First-principles data

1. an O vacancy with added H near the interface of amorphous Al2O3 on amorphous InGaZn4O7, 1.0 Å into the amorphous InGaZn4O7 from interface 1: r2SCAN (remark: one site in one model; not checked against measurements) binding energy (positive if bound) relative to a free H atom (charge +1 before and after) 3.40 eV
2. amorphous InGaZnO4 generated with a cooling rate of 270 K/ps, Zn atom (bonded to 4 O; 2.82 Å from the defect) at an O vacancy (charge +2; the missing O was bonded to 1 In, 1 Ga and 1 Zn; nearest metals In at 2.6 Å, Zn at 2.7 Å, Zn at 2.8 Å, Ga at 2.9 Å and In at 3.1 Å): HSE06 on r²SCAN geometries (remark: such values missed their lab check; a learned potential made the glass; includes a lasting rearrangement of the glass) quadrupole coupling C_Q of ⁶⁷Zn 28.1 MHz
3. a 4-atom Cu cluster on α-cristobalite SiO2(101) with 4.9 Cl per nm², unreacted with the surface: r²SCAN+rVV10 (remark: this method missed its lab check; rests on an intact structure that is metastable against reacting with the surface; the flat form isn't level) energy of the heaped or upright form less the flat-lying form 0.27 eV
4. clean Ru(0001) surface, MoO2Cl2 adsorbed on a full inhibitor layer of 3-hexyne (bound by hexyne → C6H9* + ½ H2; 3.2 per nm²), 1.57 nm² periodic slab model: transition-state theory on rev-vdW-DF2//r²SCAN+rVV10 (remark: not checked against measurements; with estimated vibrations) log10 of the rate constant of molecular desorption in s⁻¹ (250 °C) 12.4